GaSb(PO4)2 (C2) / r2SCAN, static, by perturbation theory / static powder d_eff: 1.81 pm/V / largest static nonlinear optical coefficient d for parallel polarisations: 3.10 pm/V
Cs2Pb2O3 (R3m) / r2SCAN, static, by perturbation theory / static powder d_eff: 6.50 pm/V / largest static nonlinear optical coefficient d for parallel polarisations: 8.29 pm/V
CsGaH4 (R3m) / r2SCAN, static, by perturbation theory / static powder d_eff: 0.69 pm/V / largest static nonlinear optical coefficient d for parallel polarisations: 1.04 pm/V
GaZnAsTe (Cc) / r2SCAN, static, by perturbation theory / static powder d_eff: 92.41 pm/V / largest static nonlinear optical coefficient d for parallel polarisations: 133.17 pm/V